First-principles data

| Crystal | Space group | Theory | Result |
|---|---|---|---|
| Au2RuF8 | P-1 | r²SCAN+rVV10 | magnitude of the spin contribution to the gold magnetic moment in the presence of SOC 0.17 μ_B; magnitude of the spin contribution to the ruthenium magnetic moment in the presence of SOC 1.41 μ_B |
| RbBiNb2O7 | Pmc21 | r2SCAN meta-GGA | electron band mass 0.88 m0 |
| MgSn5Te6 | C2/m | r²SCAN+rVV10 shifted to the HSE06 gap | refractive index (589 nm, 31° from c) 3.59; index of refraction at 51° to the a-axis for a wavelength of 589 nm 4.50; nb(589 nm) 4.46 |
| ScPdIn2 | Cmcm | r2SCAN meta-GGA | plasma energy ħω_p 3.68 eV; root-mean-square Fermi velocity 5.11 ×10⁵ m/s; product of electrical resistivity ρ and carrier mean free path λ 19.8 ×10⁻¹⁶ Ω m²; minimum unscreened plasma frequency 2.90 eV; largest intraband plasma frequency 4.30 eV; best-axis ρλ 14.6 ×10⁻¹⁶ Ω m² |
| ordered Y3CTe0.5S1.5 | C2/m | r2SCAN meta-GGA | occupied Te 5p band center relative to the Fermi level -4.22 eV; n(S 3p) per atom summed over filled states 4.7; occupied S 3p band center relative to the Fermi level -4.63 eV |
| Sr2Mg3Ir2 | C2/m | r2SCAN meta-GGA | E_f -0.3 eV atom⁻¹ |
| BaRhCuSb2 | P4/nmm | r2SCAN meta-GGA | n(Ba 5p) per atom summed over filled states 6.0; occupied Ba 5p band center relative to the Fermi level -13.35 eV; n(Rh 4d) per atom summed over filled states 8.5; occupied Rh 4d band center relative to the Fermi level -2.44 eV; n(Cu 3d) per atom summed over filled states 9.8; occupied Cu 3d band center relative to the Fermi level -2.78 eV |
| TlRuBrCl6 | P1 | r²SCAN+rVV10 | magnitude of the spin contribution to the ruthenium magnetic moment in the presence of SOC 1.23 μ_B |
| YSc2Au3 | P4/mmm | r2SCAN meta-GGA | E_f -0.9 eV atom⁻¹ |
| BiWO4F | C2/m | r2SCAN meta-GGA | shortest W–O distance 1.75 Å; shortest Bi–F distance 2.18 Å |
| Li4Sc3AlSe8 | R-3m | r²SCAN + SOC | spin-orbit splitting energy Δ0 of the valence band 0.42 eV; valence-band spin splitting 0.00 meV; coefficient α of the SOC-induced valence-band spin splitting 0.00 eV Å; conduction-band spin splitting 0.00 meV; spin-splitting coefficient αCB 0.00 eV Å |
| Ca2Cu2Ag | P4/mbm | r2SCAN meta-GGA | imaginary part of the interband dielectric function at 3 eV 4.1; imaginary part of the interband dielectric function at 5 eV 2.7 |